Simulation summary

1. Sn$_{4}$S$_{7}$O (P1): DFT-PBEsol frequency of the lowest Γ-point optical mode (negative values denote imaginary frequencies) 36.85 1/cm, mean electronic dielectric constant ε$_{∞}$ 6.090, n$_{avg}$ (long-wavelength limit, mean over directions) 2.468
2. In3As2Sb (I-4m2): DFT-PBEsol lattice parameter a 4.417 Å, length of lattice vector c 18.64 Å, density 5.627 g cm⁻³, average distance from each atom to its closest neighbor 2.680 Å
3. Pd4AuGaP (P4/mmm): DFT-PBEsol formation energy -0.51 eV/atom
4. MgAu2ZnSn (P3m1), keeping the MgAu2ZnAl lattice: DFT-PBEsol (remark: without LO-TO splitting) ω$_{max}$(Γ) 310 1/cm
5. CS$_{2}$ (carbon bisulfide) (R$\bar{3}$c), at 8 GPa: HSE06+D3(BJ) theoretical minimum direct band gap 2.518 eV
6. Ga$_{4}$BAs$_{5}$ (I$\bar{4}$m2), -2% uniaxial strain along [100]: DFT-HSE06 (remark: without LO-TO splitting) ω$_{max}$(Γ) 594 1/cm
7. AlZnLiSc (F$\bar{4}$3m): DFT-PBEsol frequency of the lowest Γ-point optical mode (negative values denote imaginary frequencies) 198.0 1/cm, EPC constant λ 0.312, electron MFP at 300 K 7.128 nm
8. AgCu (I4$_{1}$/amd): DFT-r2SCAN volume 14.4 Å^3/atom